DFT results

At the HSE06 level, potassium incorporated on the aluminum sublattice (K_{Al}) in AlN (charge -1, spin 1/2, about Cs symmetry, nucleus: Al with 4 N at 1.88 to 1.90 Å, 3.2 Å from the atom with the most spin, mean of 2 alike) shows a ²⁷Al CQ of 2.25 MHz, a nuclear quadrupole coupling asymmetry η of 0.77 and a Voronoi atomic spin population ρ of -0.001 electrons.

At the DD-PBE0 on HSE06 geometries level, calcium incorporated on the aluminum sublattice paired with fluorine incorporated on the oxygen sublattice (Ca_{Al}–F_{O}) in corundum (Al2O3) (charge -1, spin 1/2, about C1 symmetry, nucleus: Al with 5 O at 1.83 to 2.03 Å, with the most spin) (remark: this charge is never the stable one) shows a ²⁷Al CQ of -9.27 MHz and a Voronoi atomic spin population ρ of 0.327 electrons.